- AlN, Al vacancy defect adjacent to an O substitutional on N, charge -1, spin 1/2, about C1 symmetry, nucleus: Al with 4 N at 1.87 to 1.89 Å, 1.88 Å from the atom with the most spin: hybrid DFT (HSE06) (remark: the isotropic part lacks core polarization) aluminum-27 A-tensor principal value closest to zero -22.6 MHz, intermediate-magnitude principal value of the ²⁷Al hyperfine tensor -26.5 MHz, largest-magnitude principal component of A(²⁷Al) -27.0 MHz
- corundum (Al<sub>2</sub>O<sub>3</sub>), Ga substitutional on Al, charge +1, spin 1/2, about C1 symmetry, nucleus: Al with 6 O at 1.83 to 2.03 Å, 2.03 Å from the atom with the most spin: hybrid DFT (HSE06) (remark: the isotropic part lacks core polarization) aluminum-27 A-tensor principal value closest to zero -6.47 MHz, intermediate-magnitude principal value of the ²⁷Al hyperfine tensor -8.43 MHz, largest-magnitude principal component of A(²⁷Al) -8.84 MHz